1. D022 VNi3 (space group #139), at 4.5 GPa: DFT-PBEsol density of states within about 0.2 eV of the Fermi level 0.644 states/eV per atom, mean Fermi velocity 2.791 10⁵ m/s
2. Lu (space group P63/mmc): DFT-r2SCAN (remark: doubtful: the pseudopotential, basis or grid may have caused an error; without LO-TO splitting) top optical phonon 129 cm⁻¹